Simulation summary

| compound | space group | system | functional | remark | result |
|---|---|---|---|---|---|
| rhombohedral SbGaSe<sub>2</sub>Te | R3m | isolated sheet, layer number N = 1 | PBE+D3(BJ) | doubtful | ionization potential 4.40 eV |
| orthorhombic Si<sub>3</sub>CGe<sub>2</sub> | Imm2 | - | GGA-PBE | - | electronic DOS in a window of about ±0.2 eV centered on the Fermi energy 0.082 states/eV per atom |
| tetragonal Ti<sub>2</sub>TaNi<sub>2</sub>Al<sub>11</sub> | P4mm | neutral nickel monovacancy (next to 12 Al), 32-atom simulation cell | GGA-PBE | - | electronic DOS in a window of about ±0.4 eV centered on the Fermi energy 0.437 states/eV per atom |
| rhombohedral InAlPAs | R3m | neutral arsenic self-interstitial, biaxially strained by -1.5% in the (0001) plane (ordered-cell indices), supercell of 28 atoms | GGA-PBEsol | doubtful: the moment doesn't fit the electron count, so bands are partly filled on this k-mesh | theoretical largest E<sub>g</sub> near the Fermi energy 0.587 eV; theoretical HOMO-LUMO energy gap ΔE<sub>HL</sub> 0.000 eV |
| monoclinic Cs<sub>2</sub>LiCl<sub>3</sub> | P2<sub>1</sub>/m | substitutional tellurium on the chlorine site (7-fold site), 1-in-12 replacement | GGA-PBE | - | total spin moment per cell 1.006 μ_B; highest spin magnetic moment among all atomic sites 0.431 μ_B |
| A15 V3Si | Pm-3n | neutral Si-on-V antisite, 32-atom cell, Si-rich | r²SCAN | - | defect formation enthalpy ΔH<sub>f</sub> -0.75 eV |
| trigonal Sc<sub>3</sub>Ga<sub>2</sub>B<sub>4</sub>Al<sub>3</sub>N<sub>12</sub> | P3 | - | GGA-PBEsol | doubtful: the cell and its end members may not have kept one structure | formation energy referenced to the P3m1 phases of ScGa<sub>2</sub>AlN<sub>4</sub> and ScB<sub>2</sub>AlN<sub>4</sub> -19.39 meV atom⁻¹ |
| WIr | - | (100) film, about 11 Å thick, with Rh for the outermost Ir | GGA-PBEsol | - | mean nearest-neighbor separation 2.651 Å; thickness d from the bottommost to the topmost atom 8.797 Å; first-neighbor distance from a substitutional site to the film's host atoms 2.652 Å |